Simulation summary

[PET-OMAD-S (machine-learned potential)] trigonal Sc3ZrGe2C2 in P3m1, hafnium-on-scandium substitution (site 1 of 3), substitution level 1/12: substitution energy = -0.52 eV
[DFT (LDA)] Ti2Ta2AlC3 in P3m1, N substituting for C (site 2 of 6), 16.7% N: density of states within about 0.4 eV of the Fermi level = 0.322 states/eV per atom
[DFT (r2SCAN)] CaMg5La2 in C2/m, neutral La vacancy, 32-atom cell, from the pure elements: defect formation energy = 1.94 eV
[DFT (r2SCAN)] cubic CoPtSi(110) surface in F-43m, t_film = 5.8 Å (remark: doubtful: it includes the strain energy of another functional's geometry): surface energy = 1.80 J/m2
[SOGGA11] cubic Fe13Si3 in Pm-3m, chromium-on-iron substitution (site 3 of 4), substitution level 1/26 (remark: doubtful): density of states within about 0.4 eV of the Fermi level = 1.026 states/eV per atom, spin polarisation near the Fermi level = 25.00 %, net spin moment of the cell = 37.39 μB, largest spin moment on one atom = 2.378 μB
[hybrid DFT (HSE06)] tetragonal CaPtCuGa2(100) surface in I-4m2, t_film = 8.2 Å: calculated band gap = 0.00 eV
[MACE-MPA-0 (machine-learned potential)] monoclinic Sc4CN in C2/m: energy of formation = -0.91 eV/atom
[DFT (r2SCAN)] Ti3Al7 in P-1, Sn substituting for Al (site 3 of 4), 1 in 21: substitution energy = 0.84 eV
[hybrid DFT (HSE06)] rhombohedral CsK2InCl6 in R3, sodium-on-potassium substitution (site 2 of 2), substitution level 1/6: lattice constant a = 7.719 Å, lattice constant c = 20.04 Å, mean distance from the doped site to its 6 nearest neighbours = 2.976 Å, change in volume per atom = -2.269 %
[r2SCAN+rVV10] monoclinic ordered GeS0.25Se0.75 in P2_1, phosphorus-on-sulfur substitution, substitution level 1/4: lattice constant a = 7.415 Å, lattice constant b = 4.579 Å, lattice constant c = 11.39 Å, mean distance from the doped site to its 3 nearest neighbours = 2.405 Å, change in volume per atom = -1.063 %
[PET-OMat-S (machine-learned potential)] tetragonal Ba2Bi(100) surface in I4/mmm, t_film = 5.2 Å: surface energy = 0.19 J/m2
[DFT-PBEsol] Ta3Mo4Cr in P4/mmm, (110) surface, 8.9 Å film: work function = 4.65 eV
[hybrid DFT (HSE06)] hexagonal Ti2InN in P6_3/mmc (remark: doubtful: it includes the strain energy of another functional's geometry): energy of formation = -1.16 eV/atom
[DFT (r2SCAN)] VSn in I4/mmm, (101) surface, 12.4 Å film: density of states within about 0.2 eV of the Fermi level = 0.724 states/eV per atom
[hybrid DFT (HSE06)] rhombohedral ScZr2Rh4Zn(11-20) surface in R-3m, t_film = 4.5 Å: calculated band gap = 0.00 eV
[DD-PBE0] monoclinic K2Sc2TeSeS2 in Cm: calculated band gap = 1.85 eV
[rev-vdW-DF2] monoclinic PtNiS4 in P2/m, two-dimensional (2D) nanosheet, layer number N = 1: cleavage energy = 0.44 J/m2
[PET-OMat-S (machine-learned potential)] tetragonal VW2GeSi5 in I4mm: elastic constant C44 = 163.8 GPa, Poisson's ratio (Hill average) = 0.197, longitudinal speed of sound in a polycrystal = 6.696 km/s, transverse speed of sound in a polycrystal = 4.113 km/s, elastic Debye temperature = 564.6 K
[r2SCAN0] cubic Fr2SiCl6 in Fm-3m, selenium-on-chlorine substitution, substitution level 1/24: calculated gap between filled and empty levels = 2.610 eV, net spin moment of the cell = 1 μB, largest spin moment on one atom = 0.542 μB
[PET-OMat-S (machine-learned potential)] monoclinic ScO2 in C2/m, lutetium-on-scandium substitution, substitution level 1/8: substitution energy = -0.46 eV
[DFT (LDA)] monoclinic Si in P2_1/m, phosphorus at a substitutional site (site 6 of 9), substitution level 1/36 (remark: doubtful: it includes the strain energy of another functional's geometry): substitution energy = 0.12 eV
[MACE-MPA-0 (machine-learned potential)] V2Pt3Pd in Cmmm: lowest optical phonon at the zone centre (negative if imaginary) = 83.81 cm⁻¹
[DFT (r2SCAN)] tetragonal Ta6PdRhPt4 in I4/mmm: bulk modulus = 256 GPa
[HSE06+D3(BJ)] monoclinic VSnS4 in P2/c, two-dimensional (2D) nanosheet, N = 2 layers: largest spin moment on one atom = 1.097 μB